First-principles data

crystal & symmetry & case & method & electronic DOS in a window of about ±0.4 eV centered on the Fermi energy [states/eV per atom] \\
\hline
Y5Sc4In4 & P-1 & - & mBEEF & 0.996 \\
La2ScRh4Ge3 & C222 & gallium incorporated on the germanium sublattice (8-fold site), sublattice concentration 1/9 & r²SCAN+D3(BJ) & 0.578 \\